Relaxed structures from a DFT study of these cases, among others:
- the reaction HF(g) → HF(surface, split or whole) on 4H-SiC(0001), with one H on each top Si atom, after adsorbing 1.0 HF per nm²
- the removal of one surface atom as SiF(g) on 4H-SiC(0001), with one H on each top Si atom, after adsorbing 1.0 HF per nm²
- the removal of one surface atom as SiH(g) on 4H-SiC(0001), with one H on each top Si atom
- the reaction HF(g) → HF(surface, split or whole) on 4H-SiC(0001), with one H on each top Si atom, after adsorbing 2.0 HF per nm²
- the removal of one surface atom as SiF(g) on 4H-SiC(0001), with one H on each top Si atom, after adsorbing 2.0 HF per nm²
- the reaction HF(g) → HF(surface, split or whole) on 4H-SiC(0001), with one H on each top Si atom, after adsorbing 3.1 HF per nm²
- the removal of one surface atom as SiF(g) on 4H-SiC(0001), with one H on each top Si atom, after adsorbing 3.1 HF per nm²
- the reaction HF(g) → HF(surface, split or whole) on 4H-SiC(0001), with one H on each top Si atom, after adsorbing 4.1 HF per nm²

They can include metastable forms and reference structures, such as a clean host or a free molecule. Learned potentials proposed many of the starting structures, and made any amorphous part.

The surface at one coverage (C48FH25Si48), relaxed in r2SCAN+rVV10 with the first 36 atoms held:
122
Lattice="10.6518 0 0 -5.3259 9.2248 0 0 0 30" pbc="T T F"
H 0 0 2
H 5.326 0 2
H 2.663 1.537 2
H 7.989 1.537 2
H 0 3.075 2
H 5.326 3.075 2
H -2.663 4.612 2
H 2.663 4.612 2
H 0 6.15 2
H 5.326 6.15 2
H -2.663 7.687 2
H 2.663 7.687 2
C 0 0 3.098
C 5.326 0 3.098
C 2.663 1.537 3.098
C 7.989 1.537 3.098
C 0 3.075 3.098
C 5.326 3.075 3.098
C -2.663 4.612 3.098
C 2.663 4.612 3.098
C 0 6.15 3.098
C 5.326 6.15 3.098
C -2.663 7.687 3.098
C 2.663 7.687 3.098
Si 3.551 0 3.729
Si 8.877 0 3.729
Si 0.888 1.537 3.729
Si 6.214 1.537 3.729
Si -1.775 3.075 3.729
Si 3.551 3.075 3.729
Si 0.888 4.612 3.729
Si 6.213 4.612 3.729
Si -1.775 6.15 3.729
Si 3.551 6.15 3.729
Si -4.438 7.687 3.729
Si 0.888 7.687 3.729
C 3.553 0 5.612
C 8.867 0 5.608
C 0.887 1.539 5.612
C 6.213 1.537 5.623
C -1.775 3.075 5.623
C 3.555 3.083 5.608
C 0.888 4.612 5.623
C 6.214 4.612 5.623
C -1.771 6.142 5.608
C 3.551 6.15 5.623
C 0.887 7.687 5.623
C 6.213 7.685 5.612
Si 10.636 0 6.219
Si 2.671 1.55 6.22
Si -2.655 7.674 6.219
Si 5.325 0 6.255
Si 7.99 1.537 6.252
Si 0 3.074 6.255
Si 5.325 3.074 6.253
Si -2.663 4.614 6.252
Si 2.663 4.611 6.253
Si -0.001 6.15 6.252
Si 5.326 6.15 6.255
Si 2.664 7.688 6.252
C 5.321 0 8.145
C 10.633 0 8.09
C 7.995 1.535 8.14
C 2.672 1.553 8.089
C 0.003 3.07 8.145
C 5.32 3.07 8.141
C -2.663 4.619 8.14
C 2.662 4.604 8.141
C -0.005 6.154 8.14
C 5.329 6.154 8.147
C -2.653 7.67 8.09
C 2.669 7.69 8.14
Si 1.775 0 8.579
Si 7.1 0 8.776
Si -0.875 1.526 8.784
Si 4.421 1.531 8.785
Si 1.779 3.057 8.785
Si 7.101 3.075 8.762
Si -0.886 4.611 8.776
Si 4.438 4.612 8.775
Si 1.775 6.15 8.762
Si -3.544 6.166 8.783
Si -0.904 7.692 8.784
Si 4.45 7.701 8.783
H -3.552 9.224 10.025
C 7.102 3.074 10.64
C 1.775 6.149 10.64
C 7.102 -0.001 10.672
C -0.857 1.514 10.683
C 4.404 1.522 10.684
C 1.78 3.037 10.684
C -0.888 4.613 10.672
C 4.44 4.614 10.677
C -3.549 6.185 10.686
C -0.923 7.702 10.683
C 4.469 7.706 10.686
Si 5.329 6.155 11.249
Si 5.321 -0.001 11.288
Si 7.994 1.544 11.277
Si 0.003 3.07 11.288
Si 5.332 3.065 11.281
Si 2.652 4.613 11.281
Si 7.982 4.609 11.28
Si 0.004 6.157 11.277
Si 2.664 7.679 11.28
Si 10.546 0.001 11.564
Si 2.716 1.629 11.562
Si -2.608 7.596 11.564
C 1.776 -0.001 11.994
H 7.967 1.585 12.764
H 0.005 3.065 12.781
H 5.381 3.058 12.765
H 7.968 4.563 12.765
H 2.622 4.651 12.765
H 0.053 6.154 12.764
H 2.632 7.644 12.765
H -0.01 9.224 12.781
H 9.917 0.009 12.912
H 3.029 2.171 12.913
F 5.338 6.171 12.857
H -2.287 7.055 12.912
H -3.552 9.222 13.095

The surface at one coverage (C48F2H26Si48), relaxed in r2SCAN+rVV10 with the first 36 atoms held:
124
Lattice="10.6518 0 0 -5.3259 9.2248 0 0 0 30" pbc="T T F"
H 0 0 2
H 5.326 0 2
H 2.663 1.537 2
H 7.989 1.537 2
H 0 3.075 2
H 5.326 3.075 2
H -2.663 4.612 2
H 2.663 4.612 2
H 0 6.15 2
H 5.326 6.15 2
H -2.663 7.687 2
H 2.663 7.687 2
C 0 0 3.098
C 5.326 0 3.098
C 2.663 1.537 3.098
C 7.989 1.537 3.098
C 0 3.075 3.098
C 5.326 3.075 3.098
C -2.663 4.612 3.098
C 2.663 4.612 3.098
C 0 6.15 3.098
C 5.326 6.15 3.098
C -2.663 7.687 3.098
C 2.663 7.687 3.098
Si 3.551 0 3.729
Si 8.877 0 3.729
Si 0.888 1.537 3.729
Si 6.214 1.537 3.729
Si -1.775 3.075 3.729
Si 3.551 3.075 3.729
Si 0.888 4.612 3.729
Si 6.213 4.612 3.729
Si -1.775 6.15 3.729
Si 3.551 6.15 3.729
Si -4.438 7.687 3.729
Si 0.888 7.687 3.729
C 8.877 -0.001 5.614
C 0.887 1.538 5.616
C 6.213 1.538 5.614
C -1.775 3.075 5.614
C 3.55 3.075 5.615
C 0.888 4.613 5.615
C 6.214 4.612 5.616
C 3.551 6.15 5.615
C -1.776 6.151 5.622
C -4.436 7.687 5.621
C 0.888 7.687 5.616
C -1.777 9.223 5.622
Si 0 0 6.244
Si 5.327 0 6.244
Si 2.662 1.538 6.245
Si 7.989 1.537 6.238
Si 0 3.076 6.243
Si 5.325 3.075 6.243
Si -2.663 4.611 6.246
Si 2.662 4.614 6.242
Si 0.001 6.149 6.246
Si 5.326 6.148 6.246
Si 2.663 7.687 6.244
Si -2.663 7.687 6.263
C -0.001 0.002 8.123
C 5.329 0.001 8.126
C 2.661 1.54 8.127
C 7.989 1.538 8.117
C -0.001 3.078 8.126
C 5.324 3.074 8.126
C 2.662 4.614 8.125
C 7.989 4.61 8.128
C 0.003 6.149 8.128
C 5.326 6.146 8.127
C 2.665 7.686 8.128
C -2.663 7.686 8.169
Si 1.769 0.009 8.774
Si 7.109 0.002 8.754
Si 4.436 1.537 8.76
Si 9.761 1.539 8.754
Si 1.773 3.078 8.757
Si 7.1 3.07 8.757
Si -0.888 4.615 8.769
Si 4.436 4.61 8.759
Si 7.097 6.139 8.776
Si 1.774 6.151 8.766
Si -0.876 7.685 8.771
Si 4.443 7.687 8.761
C 7.123 0.006 10.648
C 9.746 1.551 10.638
C 1.772 3.099 10.65
C 7.092 3.05 10.644
C -0.744 7.692 10.65
C 4.445 7.688 10.649
C 1.704 0.122 10.654
C 4.439 1.532 10.656
C -0.889 4.614 10.663
C 4.418 4.596 10.655
C 7.033 6.026 10.658
C 1.793 6.144 10.665
H -3.119 6.872 11.11
H -1.73 7.72 11.095
H -3.14 8.491 11.107
Si 5.369 0.025 11.233
Si 2.66 4.613 11.231
Si 10.609 0.025 11.278
Si 7.991 1.54 11.267
Si 2.663 1.581 11.288
Si -0.004 3.07 11.265
Si 5.326 3.071 11.273
Si 7.986 4.558 11.281
Si 0.029 6.13 11.335
Si 5.287 6.131 11.286
Si 2.676 7.69 11.271
H -0.002 3.023 12.75
F 5.349 0.036 12.839
H 10.595 0.014 12.767
H 8.003 1.546 12.755
H 2.673 1.583 12.774
H 5.339 3.081 12.76
H 7.993 4.543 12.77
F 2.647 4.614 12.84
H 5.282 6.15 12.774
H 2.699 7.713 12.755
Si -0.175 6.216 13.694
H -1.478 6.891 13.951
H -0.22 4.864 14.297
H 0.909 7.003 14.323

The surface at one coverage (C48F3H27Si48), relaxed in r2SCAN+rVV10 with the first 36 atoms held:
126
Lattice="10.6518 0 0 -5.3259 9.2248 0 0 0 30" pbc="T T F"
H 0 0 2
H 5.326 0 2
H 2.663 1.537 2
H 7.989 1.537 2
H 0 3.075 2
H 5.326 3.075 2
H -2.663 4.612 2
H 2.663 4.612 2
H 0 6.15 2
H 5.326 6.15 2
H -2.663 7.687 2
H 2.663 7.687 2
C 0 0 3.098
C 5.326 0 3.098
C 2.663 1.537 3.098
C 7.989 1.537 3.098
C 0 3.075 3.098
C 5.326 3.075 3.098
C -2.663 4.612 3.098
C 2.663 4.612 3.098
C 0 6.15 3.098
C 5.326 6.15 3.098
C -2.663 7.687 3.098
C 2.663 7.687 3.098
Si 3.551 0 3.729
Si 8.877 0 3.729
Si 0.888 1.537 3.729
Si 6.214 1.537 3.729
Si -1.775 3.075 3.729
Si 3.551 3.075 3.729
Si 0.888 4.612 3.729
Si 6.213 4.612 3.729
Si -1.775 6.15 3.729
Si 3.551 6.15 3.729
Si -4.438 7.687 3.729
Si 0.888 7.687 3.729
C 3.552 0.004 5.617
C 0.888 1.537 5.614
C 6.216 1.536 5.617
C -1.776 3.074 5.62
C 3.549 3.077 5.618
C 0.886 4.612 5.62
C 6.213 4.612 5.609
C 3.549 6.148 5.618
C -1.776 6.15 5.62
C -4.436 7.688 5.617
C 0.888 7.688 5.614
C 3.552 9.221 5.617
Si 0.002 0.002 6.248
Si 2.661 1.54 6.248
Si 7.992 1.531 6.248
Si 0.002 3.07 6.243
Si 5.326 3.076 6.239
Si 7.982 4.612 6.241
Si 5.326 6.148 6.239
Si 0.002 6.155 6.243
Si -2.66 7.693 6.248
Si 2.661 7.684 6.248
Si 0.002 9.223 6.248
Si 2.661 4.612 6.255
C 0.003 0.005 8.13
C 2.658 1.545 8.13
C 7.995 1.528 8.13
C 0.001 3.069 8.131
C 5.329 3.078 8.113
C 2.657 4.612 8.146
C 7.975 4.612 8.131
C 5.329 6.146 8.113
C 0.001 6.155 8.131
C -2.657 7.695 8.131
C 2.658 7.679 8.13
C 0.003 9.219 8.13
Si 4.442 1.543 8.744
Si -0.895 4.612 8.691
Si 4.442 7.681 8.745
Si 1.778 0.008 8.77
Si -0.883 1.54 8.785
Si 1.764 3.075 8.789
Si 7.1 3.063 8.756
Si 4.442 4.612 8.761
Si 1.764 6.149 8.789
Si -3.552 6.161 8.756
Si -0.883 7.684 8.785
Si 1.778 9.215 8.77
H -0.907 4.612 10.186
C 4.456 1.555 10.609
C 7.078 2.975 10.632
C -3.574 6.249 10.632
C 4.455 7.668 10.609
C 1.783 0.028 10.673
C 9.762 1.51 10.68
C 1.783 3.075 10.684
C 4.441 4.612 10.655
C 1.782 6.148 10.684
C -0.889 7.714 10.679
C 1.783 9.196 10.673
H 7.655 3.8 11.043
H -2.997 5.423 11.043
Si 7.995 1.495 11.246
Si 2.662 4.612 11.238
Si -2.656 7.729 11.246
Si 5.324 0.046 11.276
Si 2.714 1.546 11.277
Si 5.324 3.071 11.271
Si 5.324 6.152 11.271
Si 2.714 7.677 11.277
Si 5.324 9.177 11.276
Si 0.158 2.771 11.625
Si 0.157 6.452 11.625
H -2.228 4.61 12.694
H 5.271 0.157 12.753
H 2.834 1.538 12.754
H 0.624 1.98 12.806
H 5.314 3.063 12.757
Si -0.742 4.612 12.751
F 2.658 4.612 12.849
H 5.314 6.161 12.758
H 0.624 7.243 12.806
H 2.834 7.685 12.754
H 5.271 9.067 12.753
F 8.01 1.538 12.851
F -2.642 7.685 12.851
C -0.207 4.614 14.543
H 0.879 4.626 14.626
H -0.587 3.724 15.047
H -0.606 5.496 15.048

The surface at one coverage (C48F4H28Si48), relaxed in r2SCAN+rVV10 with the first 36 atoms held:
128
Lattice="10.6518 0 0 -5.3259 9.2248 0 0 0 30" pbc="T T F"
H 0 0 2
H 5.326 0 2
H 2.663 1.537 2
H 7.989 1.537 2
H 0 3.075 2
H 5.326 3.075 2
H -2.663 4.612 2
H 2.663 4.612 2
H 0 6.15 2
H 5.326 6.15 2
H -2.663 7.687 2
H 2.663 7.687 2
C 0 0 3.098
C 5.326 0 3.098
C 2.663 1.537 3.098
C 7.989 1.537 3.098
C 0 3.075 3.098
C 5.326 3.075 3.098
C -2.663 4.612 3.098
C 2.663 4.612 3.098
C 0 6.15 3.098
C 5.326 6.15 3.098
C -2.663 7.687 3.098
C 2.663 7.687 3.098
Si 3.551 0 3.729
Si 8.877 0 3.729
Si 0.888 1.537 3.729
Si 6.214 1.537 3.729
Si -1.775 3.075 3.729
Si 3.551 3.075 3.729
Si 0.888 4.612 3.729
Si 6.213 4.612 3.729
Si -1.775 6.15 3.729
Si 3.551 6.15 3.729
Si -4.438 7.687 3.729
Si 0.888 7.687 3.729
C 3.552 0.004 5.617
C 0.89 1.532 5.608
C 6.215 1.538 5.617
C -1.775 3.075 5.616
C 3.548 3.08 5.62
C 0.886 4.613 5.621
C 6.212 4.613 5.607
C 3.55 6.148 5.62
C -1.775 6.151 5.62
C -4.434 7.687 5.617
C 0.886 7.687 5.616
C 3.55 9.22 5.618
Si 5.327 0 6.246
Si 2.661 1.542 6.245
Si 7.992 1.535 6.246
Si 0.005 3.064 6.233
Si 5.327 3.079 6.24
Si 7.98 4.613 6.237
Si 5.329 6.148 6.241
Si 0 6.154 6.249
Si 2.659 7.683 6.249
Si -5.325 9.223 6.243
Si 2.659 4.615 6.26
Si -2.658 7.693 6.251
C 5.329 0.001 8.127
C 2.659 1.549 8.128
C 7.997 1.535 8.128
C 0.006 3.055 8.108
C 5.332 3.084 8.117
C 7.973 4.613 8.121
C 5.335 6.146 8.119
C -0.007 6.152 8.146
C -2.653 7.697 8.137
C 2.654 7.678 8.135
C -5.324 9.223 8.123
C 2.653 4.618 8.158
Si 4.443 1.552 8.737
Si -0.898 4.585 8.676
Si 4.441 7.676 8.739
Si 1.777 0.01 8.763
Si 7.106 0.001 8.761
Si -0.88 1.533 8.775
Si 1.758 3.076 8.786
Si 7.106 3.07 8.762
Si 4.442 4.617 8.766
Si -3.541 6.16 8.767
Si 1.752 6.153 8.804
Si -0.88 7.695 8.794
H -0.92 4.473 10.143
C 4.456 1.588 10.603
C 7.091 2.998 10.646
C -3.56 6.255 10.65
C 4.446 7.657 10.606
C 1.775 0.044 10.656
C 9.769 1.484 10.664
C 1.77 3.086 10.691
C 4.432 4.625 10.662
C 1.746 6.16 10.725
C -0.876 7.78 10.693
C 1.786 9.214 10.654
H 7.671 3.821 11.062
H -2.984 5.44 11.085
Si 5.338 0.095 11.249
Si 8.005 1.504 11.281
Si 2.716 1.551 11.268
Si 5.33 3.094 11.274
Si 2.651 4.618 11.256
Si 5.329 6.156 11.277
Si 2.704 7.698 11.262
Si -2.657 7.76 11.28
Si 5.323 9.161 11.258
Si 0.169 2.695 11.615
H -0.841 5.325 11.62
Si 0.075 6.448 11.598
H -0.62 3.778 12.215
H 5.32 0.204 12.732
H 2.838 1.518 12.746
H 2.804 7.749 12.744
H 5.28 9.047 12.737
H 8.012 1.508 12.771
H 0.632 1.954 12.821
H 5.316 3.069 12.761
H 5.313 6.177 12.764
H -2.675 7.783 12.765
F 2.675 4.581 12.866
C 0.329 6.703 13.456
H 1.136 6.007 13.718
H 0.684 7.692 13.749
F -2.185 5.389 13.816
Si -1.072 6.251 14.546
F -1.787 7.512 15.16
F -0.58 5.366 15.753

The surface at one coverage (C48F4H28Si48), relaxed in r2SCAN+rVV10 with the first 36 atoms held:
128
Lattice="10.6518 0 0 -5.3259 9.2248 0 0 0 30" pbc="T T F"
H 0 0 2
H 5.326 0 2
H 2.663 1.537 2
H 7.989 1.537 2
H 0 3.075 2
H 5.326 3.075 2
H -2.663 4.612 2
H 2.663 4.612 2
H 0 6.15 2
H 5.326 6.15 2
H -2.663 7.687 2
H 2.663 7.687 2
C 0 0 3.098
C 5.326 0 3.098
C 2.663 1.537 3.098
C 7.989 1.537 3.098
C 0 3.075 3.098
C 5.326 3.075 3.098
C -2.663 4.612 3.098
C 2.663 4.612 3.098
C 0 6.15 3.098
C 5.326 6.15 3.098
C -2.663 7.687 3.098
C 2.663 7.687 3.098
Si 3.551 0 3.729
Si 8.877 0 3.729
Si 0.888 1.537 3.729
Si 6.214 1.537 3.729
Si -1.775 3.075 3.729
Si 3.551 3.075 3.729
Si 0.888 4.612 3.729
Si 6.213 4.612 3.729
Si -1.775 6.15 3.729
Si 3.551 6.15 3.729
Si -4.438 7.687 3.729
Si 0.888 7.687 3.729
C 3.552 0.004 5.617
C 0.887 1.536 5.613
C 6.216 1.538 5.616
C 3.549 3.078 5.618
C 8.876 3.074 5.619
C 0.886 4.612 5.62
C 6.213 4.613 5.608
C 3.549 6.148 5.62
C -1.776 6.15 5.618
C -4.436 7.687 5.616
C 0.888 7.688 5.613
C 3.551 9.221 5.617
Si 0.001 0 6.244
Si 5.329 0.001 6.245
Si 2.66 1.541 6.245
Si 7.992 1.532 6.248
Si 0.001 3.069 6.244
Si 5.327 3.078 6.239
Si 7.983 4.612 6.241
Si 5.328 6.147 6.24
Si 0.002 6.155 6.242
Si -2.66 7.692 6.246
Si 2.66 7.685 6.249
Si 2.66 4.613 6.256
C 0.003 -0.001 8.125
C 5.332 0.001 8.126
C 2.657 1.547 8.128
C 7.995 1.529 8.13
C -0.003 3.065 8.131
C 5.331 3.082 8.114
C 2.654 4.613 8.15
C 7.978 4.611 8.13
C 5.332 6.143 8.116
C -0.001 6.158 8.127
C -2.656 7.694 8.128
C 2.656 7.68 8.135
Si 4.442 1.549 8.735
Si -0.894 4.613 8.694
Si 4.442 7.675 8.74
Si 1.778 0.007 8.761
Si 9.766 1.53 8.783
Si 1.758 3.076 8.786
Si 7.106 3.062 8.761
Si 4.44 4.612 8.764
Si -3.546 6.156 8.76
Si 1.758 6.15 8.79
Si -0.881 7.693 8.773
Si 1.78 9.223 8.777
H -0.899 4.621 10.179
C 4.452 1.575 10.599
C 7.088 2.982 10.637
C -3.562 6.244 10.644
C 4.453 7.648 10.605
C 1.785 0.027 10.661
C 9.764 1.466 10.669
C 1.767 3.077 10.688
C 4.429 4.614 10.661
C 1.762 6.148 10.693
C -0.889 7.753 10.659
C 1.783 9.206 10.682
H 7.658 3.818 11.038
H -2.971 5.431 11.067
Si -2.65 7.736 11.241
Si 5.319 0.072 11.255
Si 2.715 1.546 11.271
Si 8.004 1.505 11.324
Si 5.326 3.082 11.261
Si 2.645 4.614 11.257
Si 5.327 6.143 11.277
Si 2.712 7.68 11.273
Si 5.328 9.149 11.256
Si 0.154 2.703 11.592
Si 0.149 6.524 11.607
H -0.699 3.796 12.065
H -0.691 5.441 12.122
H 5.238 0.165 12.734
H 2.822 1.531 12.749
H 5.304 9.044 12.736
H 5.31 3.055 12.751
H 5.312 6.159 12.763
H 0.594 7.224 12.841
F -2.627 7.702 12.843
H 2.831 7.683 12.752
H 0.581 2.038 12.852
F 2.639 4.611 12.861
C 8.005 1.575 13.204
H 7.743 4.398 13.278
H 8.841 0.979 13.589
H 7.095 1.072 13.552
Si 8.037 3.199 14.09
F -1.193 3.422 14.754
F 6.977 3.164 15.266

The surface at one coverage (C48F6H30Si48), relaxed in r2SCAN+rVV10 with the first 36 atoms held:
132
Lattice="10.6518 0 0 -5.3259 9.2248 0 0 0 30" pbc="T T F"
H 0 0 2
H 5.326 0 2
H 2.663 1.537 2
H 7.989 1.537 2
H 0 3.075 2
H 5.326 3.075 2
H -2.663 4.612 2
H 2.663 4.612 2
H 0 6.15 2
H 5.326 6.15 2
H -2.663 7.687 2
H 2.663 7.687 2
C 0 0 3.098
C 5.326 0 3.098
C 2.663 1.537 3.098
C 7.989 1.537 3.098
C 0 3.075 3.098
C 5.326 3.075 3.098
C -2.663 4.612 3.098
C 2.663 4.612 3.098
C 0 6.15 3.098
C 5.326 6.15 3.098
C -2.663 7.687 3.098
C 2.663 7.687 3.098
Si 3.551 0 3.729
Si 8.877 0 3.729
Si 0.888 1.537 3.729
Si 6.214 1.537 3.729
Si -1.775 3.075 3.729
Si 3.551 3.075 3.729
Si 0.888 4.612 3.729
Si 6.213 4.612 3.729
Si -1.775 6.15 3.729
Si 3.551 6.15 3.729
Si -4.438 7.687 3.729
Si 0.888 7.687 3.729
C 3.552 0.002 5.618
C 8.87 0 5.617
C 0.889 1.54 5.618
C 6.216 1.532 5.617
C 3.553 3.079 5.608
C 8.875 3.072 5.622
C 0.881 4.612 5.617
C 6.215 4.614 5.618
C -1.772 6.144 5.617
C 3.551 6.152 5.618
C -4.436 7.692 5.608
C 0.886 7.684 5.622
Si 10.644 0.001 6.231
Si 2.669 1.548 6.238
Si 5.331 3.068 6.231
Si 2.655 4.613 6.231
Si 5.332 6.161 6.238
Si -2.658 7.681 6.231
Si 7.988 1.536 6.261
Si -0.003 3.074 6.255
Si -2.662 4.609 6.255
Si 0 6.149 6.261
Si 2.66 7.686 6.255
Si 0.001 9.221 6.255
C 2.674 1.556 8.126
C 0 3.071 8.142
C 5.328 3.066 8.106
C 2.654 4.609 8.106
C 7.986 4.61 8.141
C 5.337 6.169 8.125
C -2.661 7.678 8.106
C 2.662 7.683 8.141
C -0.003 9.223 8.142
C 5.317 9.222 8.106
C 7.988 1.536 8.156
C 0 6.149 8.156
Si 1.778 0.005 8.647
Si 4.441 4.617 8.647
Si -0.875 1.521 8.782
Si 4.444 1.544 8.778
Si 1.778 3.083 8.778
Si 7.08 3.078 8.783
Si -0.892 4.605 8.785
Si 1.788 6.133 8.783
Si -3.544 6.156 8.777
Si -0.908 7.69 8.782
Si 4.441 7.696 8.777
Si 1.771 9.217 8.785
H 1.791 0.027 10.117
H 4.454 4.639 10.116
C -0.861 1.492 10.673
C 4.504 1.513 10.662
C 1.722 3.119 10.661
C 7.049 3.075 10.673
C -0.898 4.595 10.691
C -3.485 6.126 10.661
C 1.802 6.104 10.673
C -0.94 7.688 10.673
C 4.384 7.732 10.661
C 1.765 9.207 10.691
H 3.492 1.405 11.042
H 2.134 2.189 11.042
H 6.155 6.019 11.04
H 4.798 6.802 11.04
Si 7.986 1.532 11.289
Si -0.036 3.05 11.297
Si 7.985 4.568 11.297
Si -0.003 6.144 11.289
Si 2.627 7.661 11.297
Si -0.004 9.181 11.297
Si 5.384 2.874 11.591
Si 2.461 4.562 11.591
Si -2.605 7.486 11.59
Si 5.123 9.174 11.59
H 2.123 0.602 12.316
C 4.24 4.268 12.289
H 4.789 5.219 12.302
C -3.752 8.876 12.292
H 8.023 1.596 12.768
H -0.044 2.986 12.783
H 7.933 4.529 12.783
H 0.034 6.208 12.768
H 2.619 7.597 12.783
H -0.055 9.142 12.783
H 9.676 0.016 12.861
H 5.826 2.239 12.863
H 1.69 4.627 12.863
H -2.161 6.85 12.862
Si 4.011 3.871 14.078
F 5.867 7.088 14.145
Si -3.992 8.461 14.076
F 3.219 2.5 14.168
F 0.512 0.319 14.866
F 5.365 3.711 14.86
F 3.195 4.964 14.86
F -2.644 8.29 14.867

The surface at one coverage (C48F6H30Si48), relaxed in r2SCAN+rVV10 with the first 36 atoms held:
132
Lattice="10.6518 0 0 -5.3259 9.2248 0 0 0 30" pbc="T T F"
H 0 0 2
H 5.326 0 2
H 2.663 1.537 2
H 7.989 1.537 2
H 0 3.075 2
H 5.326 3.075 2
H -2.663 4.612 2
H 2.663 4.612 2
H 0 6.15 2
H 5.326 6.15 2
H -2.663 7.687 2
H 2.663 7.687 2
C 0 0 3.098
C 5.326 0 3.098
C 2.663 1.537 3.098
C 7.989 1.537 3.098
C 0 3.075 3.098
C 5.326 3.075 3.098
C -2.663 4.612 3.098
C 2.663 4.612 3.098
C 0 6.15 3.098
C 5.326 6.15 3.098
C -2.663 7.687 3.098
C 2.663 7.687 3.098
Si 3.551 0 3.729
Si 8.877 0 3.729
Si 0.888 1.537 3.729
Si 6.214 1.537 3.729
Si -1.775 3.075 3.729
Si 3.551 3.075 3.729
Si 0.888 4.612 3.729
Si 6.213 4.612 3.729
Si -1.775 6.15 3.729
Si 3.551 6.15 3.729
Si -4.438 7.687 3.729
Si 0.888 7.687 3.729
C 3.552 0.003 5.62
C 0.891 1.533 5.604
C 6.213 1.536 5.617
C 3.547 3.079 5.618
C 8.876 3.074 5.611
C 0.885 4.617 5.62
C 6.211 4.613 5.609
C 3.553 6.149 5.625
C -1.775 6.152 5.622
C -4.432 7.685 5.623
C 0.886 7.687 5.617
C 3.551 9.221 5.617
Si 0.004 0.001 6.239
Si 2.66 1.541 6.245
Si 7.99 1.535 6.242
Si 0.005 3.065 6.223
Si 5.325 3.077 6.238
Si 7.981 4.611 6.234
Si 2.658 7.685 6.248
Si 2.657 4.616 6.257
Si 5.333 6.146 6.256
Si -0.002 6.157 6.254
Si -2.655 7.692 6.26
Si -0.001 9.222 6.25
C 0.006 0.003 8.114
C 2.657 1.548 8.13
C 7.992 1.539 8.123
C 0.006 3.055 8.09
C 5.326 3.082 8.112
C 2.65 4.619 8.149
C 7.975 4.611 8.112
C 2.653 7.682 8.131
C 0.001 9.221 8.137
C 5.34 6.144 8.153
C -0.009 6.155 8.157
C -2.648 7.696 8.152
Si 4.44 1.551 8.737
Si -0.896 4.58 8.666
Si 4.443 7.686 8.73
Si 1.778 0.008 8.773
Si 7.107 0.004 8.758
Si -0.881 1.539 8.756
Si 1.752 3.078 8.774
Si 7.099 3.077 8.757
Si 4.433 4.61 8.768
Si -3.529 6.157 8.786
Si 1.756 6.154 8.805
Si -0.882 7.693 8.826
H -0.903 4.447 10.13
C 9.755 1.51 10.637
C 4.448 1.568 10.604
C 7.076 3.01 10.642
C 4.361 4.519 10.647
C 4.419 7.75 10.578
C 1.772 0.047 10.669
C 7.113 0.011 10.66
C 1.738 3.085 10.672
C -3.308 6.197 10.659
C 1.763 6.168 10.721
C -0.853 7.789 10.757
H -2.473 5.522 10.864
H 4.962 6.92 11.012
H 7.617 3.857 11.067
H 4.839 5.383 11.089
Si 5.35 0.103 11.229
Si 8.008 1.531 11.236
H 6.524 5.796 11.243
Si 2.703 1.568 11.263
Si 5.319 3.062 11.286
Si 2.615 4.599 11.257
Si 2.704 7.713 11.269
Si 5.312 9.208 11.251
Si -2.644 7.786 11.381
Si 0.149 2.703 11.601
H -0.796 5.317 11.6
Si 0.119 6.436 11.634
H -0.653 3.775 12.186
H 2.832 1.598 12.735
H 2.822 7.766 12.744
H 5.222 9.077 12.722
F 5.346 0.253 12.832
F 8.055 1.554 12.836
H 0.617 1.948 12.793
H 5.316 3.069 12.769
F 2.66 4.582 12.863
C 0.45 6.608 13.495
H 1.514 6.451 13.682
Si -3.066 7.87 13.73
H 0.221 7.605 13.867
F -1.854 4.998 14.012
H 6.51 6.878 13.997
H -3.55 9.217 14.109
Si -0.411 5.383 14.55
F 0.393 4.03 14.639
H -1.91 7.58 14.602
F -0.588 5.89 16.03
